Task: estimate the ωB97M-V/C-PCM//B3LYP-D4 result for the aqueous cleavage of the Si-Si bond of Si(SiH3)F2-SiH3 (a cluster model of silicon) by F⁻ with NH4⁺ (3 further explicit waters, etchant at 1 mol/L, its parts already together, associative path) (remark: this method missed its lab check; no saddle was found, so a constrained structure stands in for it).
Answer: Gibbs energy of the first transition state relative to the separated reactants (Si-F forms, 25 °C) 29.6 kJ/mol

Task: estimate the r²SCAN+rVV10 result for the reaction Si-H + HF → Si-F + H2 of one molecule with one Si-H bond in amorphous silicon nitride with excess silicon and 13 at.% incorporated H (SiN:H, simulated as Si52N56H16) (at one 1.47 Å bond picked as typical, with the attacked Si bonded to 1 H and 3 N, and the leaving H to 1 Si, at the transition state) (remark: the glass is a bond-switching model).
Answer: Bader charge of the attacked Si 3.08 e, Bader charge of the leaving H -0.53 e, Bader charge of the molecule's F -0.79 e and Bader charge of the transferred H 0.49 e

Task: estimate the PBEsol result for cubic MgO (space group Fm-3m, cubic) (under uniaxial tension along [111], all other stress components relaxed).
Answer: true tensile stress (at 15% tensile strain) 44.5 GPa

Q: What does B2GP-PLYP-D3(BJ)//ωB97X-D3(BJ) give for the gas-phase dissociative ionization e⁻ + Ni(CO)3(NMe3) → Ni(CO)2(NMe3)⁺ + CO + 2 e⁻ (remark: not checked against measurements; the double hybrid and the other functionals disagree)?
A: The thermochemical threshold energy at 0 K is 9.67 eV.

Task: estimate the transition-state theory on RPBE with PBEsol's prefactor result for a single Co adatom on Mo(110) with Co in a quarter of its top layer (remark: not checked against measurements; the added element's arrangement is assumed).
Answer: rate per path of hopping in the easiest direction (25 °C) 80 s⁻¹, rate per path of hopping in the easiest direction (100 °C) 11000 s⁻¹, rate per path of hopping in the easiest direction (250 °C) 3e+06 s⁻¹ and rate per path of hopping in the easiest direction (400 °C) 6.6e+07 s⁻¹

Q: What does scalar-relativistic r²SCAN give for an isolated B⁰–As⁰ atom pair (lowest electronic state found, unrestricted calculation)?
A: The expectation value of S² (0.1 Å apart) is 0.68, the expectation value of S² (0.125 Å apart) is 0.00, the expectation value of S² (0.15 Å apart) is 0.00, the expectation value of S² (0.2 Å apart) is 0.00, the expectation value of S² (0.25 Å apart) is 0.00 and the expectation value of S² (0.3 Å apart) is 0.00.

Task: estimate the B3LYP-D4/C-PCM with no outer waters result for [Cu(NH2OH)(H2O)5]2+ in water (octahedral, doublet, ligand bound by 1 amine N, protonated at O on N; ligand, in any protonation state: hydroxylamine).
Answer: O-H bond length of the most positive H 0.973 Å, zero-point energy 435.8 kJ/mol and coordination number of Cu 6

Task: estimate the DD-r²SCAN result for the Pd-H pair (Pd_Si–H_i) in diamond cubic Si (space group Fd-3m, cubic) (μ_tot(q = 0) = 1 μB, μ_tot(q = -1) = 0 μB) (remark: the spin is unsure).
Answer: transition level above valence band (0/-1) 0.80 eV and transition level below conduction band (0/-1) 0.35 eV

Q: What does ωB97M-V//ωB97X-D3(BJ) give for gaseous IrBr3 (name: iridium tribromide) (remark: a ground state's spin is unsure)?
A: The Ir 5d share of the extra electron's orbital in the relaxed anion is 68 %, the Br 4p share of the extra electron's orbital in the relaxed anion is 31 % and the root-mean-square radius of the extra electron's orbital in the relaxed anion is 1.8 Å.

Task: estimate the transition-state theory with Eckart tunneling on PW6B95-D3(BJ)//ωB97X-D3(BJ) result for the gas-phase ligand exchange MoH2Cp2 + Zn(C2H5)2 → MoH(C2H5)Cp2 + ZnH(C2H5) (remark: not checked against measurements; part of the path wasn't followed, so the barrier may be higher).
Answer: log10 of the rate constant in cm³ molecule⁻¹ s⁻¹ (100 °C, high-pressure limit) -37.0, log10 of the rate constant in cm³ molecule⁻¹ s⁻¹ (200 °C, high-pressure limit) -32.6, log10 of the rate constant in cm³ molecule⁻¹ s⁻¹ (300 °C, high-pressure limit) -29.7 and log10 of the rate constant in cm³ molecule⁻¹ s⁻¹ (400 °C, high-pressure limit) -27.6

Q: What does r²SCAN + T-matrix and Boltzmann transport give for C incorporated on the Si sublattice in β-Si3N4 (neutral defects, 1 × 10²⁰ cm⁻³, 300 K, RTA) (remark: this method missed its lab check; this method makes the pure crystal's conductivity far too high)?
A: The phonon frequency (below which 50% of the heat is carried) is 4.2 THz and the phonon mean free path (below which 50% of the heat is carried) is 320 nm.

Task: estimate the PBEsol + Boltzmann transport with a constant mean free path result for LuHCl (space group R-3m) (r2SCAN structure) (remark: the same calculation in r2SCAN missed its lab check; without dispersion, so weakly bound layers or chains may lie too far apart; so anisotropic that a polycrystal's value can lie far from the mean; numerically unsure, as it hardly conducts in one direction).
Answer: apparent carrier density from the size of the mean Hall coefficient at 295 K 0.138 ×10²² cm⁻³

Task: estimate the r²SCAN result for RuAl (space group Pm-3m) (in compression along [100], other stresses relaxed) (remark: the structure may change to another form before the highest stress; past the first instability in r2SCAN).
Answer: transverse strain (along [010], at 30% compressive strain) 19.5 %

Task: estimate the PBEsol + Boltzmann transport result for S phase (Al2CuMg) (remark: the same calculation in r2SCAN missed its lab check).
Answer: electron mean free path at 295 K, as ρλ over the phonon-limited resistivity (along a) 21.3 nm, electron mean free path at 295 K, as ρλ over the phonon-limited resistivity (along b) 19.5 nm, electron mean free path at 295 K, as ρλ over the phonon-limited resistivity (along c) 22.0 nm, current-weighted electron mean free path at 295 K (along a) 23.6 nm, current-weighted electron mean free path at 295 K (along b) 21.5 nm and current-weighted electron mean free path at 295 K (along c) 24.1 nm

Q: What does rev-vdW-DF2//r²SCAN+rVV10 give for the removal of one surface atom as SnCl4(g) on hydroxylated rutile SnO2(110), with 4.7 terminal OH and 4.7 bridging OH per nm², after replacing 4.7 OH per nm² by Cl (1.29 nm² surface cell) (remark: not checked against measurements; an upper bound; sensitive to the slab's thickness)?
A: The removal energy (at the easiest site found, with any ligands taken from the surface) is 5.86 eV.

Q: What does transition-state theory on r²SCAN+rVV10 give for the reaction MoCp2H2 → MoH(C5H5)2* + H* (MoCp2H2 = bis(cyclopentadienyl)dihydridomolybdenum) at a full inhibitor layer of butanethiol (bound by BuSH → C4H9* + S* + ½ H2; 2.7 per nm²) on bare W(110) slab (lateral cell area 1.48 nm², under 10 Pa of gas) (remark: not checked against measurements; a spectator ligand has slipped on or left its metal; an unconfirmed saddle; the inhibitors move aside, over an unknown barrier; the top may be a constrained point on the way into the layer; with estimated vibrations)?
A: The Arrhenius activation energy of the reaction from the adsorbed state (250 °C) is 0.70 eV, the log10 of the prefactor of the reaction from the adsorbed state in s⁻¹ (250 °C) is 12.2, the log10 of the rate constant of the reaction from the adsorbed state in s⁻¹ (250 °C) is 5.5, the log10 of the reverse rate constant in s⁻¹ (250 °C) is 6.1 and the log10 of the reaction probability per collision (250 °C) is -5.6.

Q: What does rev-vdW-DF2 give for the splitting of surface-bound Rh(CH3CH(CH2)CH3)(PF3)2 into Rh(PF3)2 and CH3CH(CH2)CH3 adsorbates on the aluminum/rhodium-terminated (110) face of RhAl (remark: this method missed its lab check)?
A: The activation barrier from the adsorbed reactant is 0.50 eV.

Q: What does r²SCAN+rVV10//rev-vdW-DF2 give for CH3CH2CH2CH2 adsorbed on the Si-terminated (10-11) surface of hexagonal MoSi2 (remark: the same calculation in rev-vdW-DF2 missed its lab check)?
A: The formation energy (against CH4(g) and H2(g)) is 1.89 eV.

Q: What does transition-state theory on optB88-vdW//r²SCAN+rVV10 give for the reaction Hf(NMe2)4 → Hf(NMe2)3* + NMe2* (Hf(NMe2)4 = tetrakis(dimethylamido)hafnium) at a full inhibitor layer of aniline (bound by aniline + OH* → C6H6N* + H2O; 4.2 per nm²), less one molecule per cell, on native copper oxide modeled as Cu2O(100) with 5.6 bridging OH nm⁻² (lateral cell area 1.43 nm², under 10 Pa of gas) (remark: not checked against measurements; a product has no bond to the surface, and might desorb; a surface atom is drawn up, over an unknown barrier; from a constrained structure, not a true saddle; the product can fall back, so it assumes a further step that takes 1 s; the top may be a constrained point on the way into the layer; with estimated vibrations)?
A: The log10 of the net rate per site in s⁻¹, ignoring competing reactions (150 °C) is -21.0, the log10 of the net rate per site in s⁻¹, ignoring competing reactions (250 °C) is -18.2 and the log10 of the net rate per site in s⁻¹, ignoring competing reactions (350 °C) is -16.4.

Task: estimate the PBEsol on r²SCAN geometries result for Rh-site Y at the energy barrier top for 1/6[11-2] shear on (111) in cubic Rh (space group Fm-3m, cubic) (remark: not checked against measurements).
Answer: segregation energy (on the site nearest the fault plane, negative if bound) -0.311 eV

Task: estimate the HSE06 result for interstitial F next to interstitial H in alpha-quartz SiO2 (space group P3221) (charge +1, spin 1/2, about C1 symmetry, nucleus: Si with 4 O at 1.60 to 1.81 Å and 1 F at 1.63 Å, 1.81 Å from the atom with the most spin) (remark: HSE06, which gave the structure, may spread the hole too far; the isotropic part lacks core polarization).
Answer: isotropic ²⁹Si hyperfine coupling a 21.5 MHz and axial ²⁹Si hyperfine coupling b (A∥ = a + 2b) -1.00 MHz

Q: What does HSE06 on r²SCAN geometries give for an O atom (bonded to 1 In and 2 Ga; 2.99 Å from the defect) at interstitial H (charge -1; as H on metal; nearest metals Zn at 1.8 Å, In at 1.9 Å, Ga at 2.7 Å, In at 3.2 Å and Ga at 3.2 Å) in amorphous multicomponent oxide with In, Ga and Zn cations in a mole ratio of 1:3:2 (remark: such values missed their lab check; a learned potential made the glass; usually not the lowest form at this charge)?
A: The quadrupole coupling C_Q of ¹⁷O is 5.65 MHz.

Q: What does optB88-vdW//rev-vdW-DF2 give for COOH adsorbed on the Al/Ni-terminated NiAl(110) surface (remark: the same calculation in rev-vdW-DF2 missed its lab check)?
A: The formation energy (against H2O(g), CH4(g) and H2(g)) is 1.27 eV.

Q: What does LAK + Boltzmann transport with a constant relaxation time give for BaNiO3-type BaTiSe3 (DFT-r2SCAN optimised crystal structure) (remark: the same calculation in r2SCAN missed its lab check on Hall coefficients for a constant mean free path; without dispersion, so weakly bound layers or chains may lie too far apart; its Fermi surface is small, so slight doping could change this greatly; so anisotropic that a polycrystal's value can lie far from the mean)?
A: The ordinary weak-field Hall coefficient at 295 K (negative if electron-like) (field along a) is -9.05 ×10⁻¹⁰ m³/C, the ordinary weak-field Hall coefficient at 295 K (negative if electron-like) (field along c) is 140 ×10⁻¹⁰ m³/C and the ordinary weak-field Hall coefficient at 295 K (negative if electron-like) (averaged over directions) is 40.8 ×10⁻¹⁰ m³/C.

Q: What does DD-RSH-CAM give for Sn incorporated on the Te sublattice in cubic CdTe (remark: a charge may not be stable; a further charge may be stable)?
A: The highest stable charge is 4 e and the lowest stable charge is -2 e.

Task: estimate the LAK on r²SCAN geometries result for an O atom (bonded to 4 Zn; 2.90 Å from the defect) at an O vacancy (charge 0; the missing O was bonded to 1 In and 3 Zn; nearest metals In at 1.9 Å, Zn at 2.0 Å, Zn at 2.5 Å, Zn at 2.6 Å and Zn at 3.3 Å) in non-crystalline In-Zn oxide of metal composition In:Zn = 1:2 (remark: such values missed their lab check; a learned potential made the glass; the structure isn't a minimum in HSE06; includes a lasting rearrangement of the glass; the sign means little, as η is near 1).
Answer: quadrupole coupling C_Q of ¹⁷O 1.94 MHz

Task: estimate the ωB97X-D3(BJ) result for the reactant complex of the gas-phase protolysis ZnCl2 + H2O2 → Zn(OOH)Cl + HCl (singlet).
Answer: Zn-Cl distance (bond that the reaction breaks) 2.14 Å, Zn-Cl Mayer bond order (bond that the reaction breaks) 0.96, H-O distance (bond that the reaction breaks) 0.98 Å, H-O Mayer bond order (bond that the reaction breaks) 0.93, Zn-O distance (bond that the reaction forms) 2.17 Å and Zn-O Mayer bond order (bond that the reaction forms) 0.28

Task: estimate the HSE06 on r²SCAN geometries result for an O atom (bonded to 4 In; 2.79 Å from the defect) at an O vacancy holding one H (charge +1; as H on metal; the missing O was bonded to 3 In and 1 Zn; nearest metals In at 2.0 Å, Zn at 2.5 Å, In at 2.6 Å, In at 2.8 Å and In at 3.0 Å) in amorphous In-Zn oxide (In:Zn = 5:1) (remark: such values missed their lab check; a learned potential made the glass).
Answer: quadrupole coupling C_Q of ¹⁷O -0.84 MHz

Q: What does PBE0-D3(BJ)/SMD//B3LYP-D4 give for the Si(OH)F2-H + CH3CO3H reaction (Si–H oxidation, aqueous) (3 more waters included explicitly, 1 mol dm⁻³ etchant, oxidation proceeds stepwise) (remark: this method missed its lab check)?
A: The Gibbs energy of the reactant complex relative to the separated reactants (25 °C) is 19.7 kJ/mol, the Gibbs energy of the first transition state relative to the separated reactants (Si-O forms and H transfer, 25 °C) is 32.0 kJ/mol, the Gibbs energy of the first intermediate relative to the separated reactants (adduct, 25 °C) is 32.9 kJ/mol, the Gibbs energy of the second intermediate relative to the separated reactants (adduct, 25 °C) is 35.0 kJ/mol, the Gibbs energy of the third transition state relative to the separated reactants (Si-O forms, 25 °C) is 55.5 kJ/mol and the Gibbs energy of the third intermediate relative to the separated reactants (adduct, 25 °C) is 25.6 kJ/mol.

Q: What does r²SCAN+rVV10 give for HfO2 in the polar orthorhombic Pca2_1 structure with Sc replacing 6.25% of the cations and O vacancies on 1.56% (compensating) and 3.12% (uncompensated) of the O sites (stress-free, single Hf30Sc2O61 special quasirandom structure, collective polarization reversal through the nonpolar tetragonal intermediate)?
A: The volume per cation site (at the transition state) is 32.93 Å³ and the calculated band gap (at the transition state) is 1.67 eV.

Task: estimate the LDA result for polar orthorhombic (Pca21) Hf0.5Zr0.5O2 with Ga on 6.25% of the cation sites and compensating vacancies on 1.56% of the O sites ((111) film at +1% biaxial strain, one quasi-random Hf15Zr15Ga2O63 cell, uniform polarization reversal with oxygen crossing the cation planes, through Pbcm) (remark: not checked against measurements).
Answer: switching barrier 146.7 meV per formula unit, energy of the reversed state relative to the start, with the dopants left in place 9.4 meV per formula unit and spontaneous polarization (half the charge switched along c) 71.2 μC/cm²

Task: estimate the HSE06 result for an O atom (bonded to 1 Si at 1.61 Å and 1 Al at 1.69 Å with an angle of 145°; 0.5 Å into the amorphous Al2O3 from the interface) in a stack of Al2O3 layer on the (001) surface of silicon (remark: one small model of the interface).
Answer: intrinsic-atomic-orbital (IAO) charge of O (ground state) -0.93 e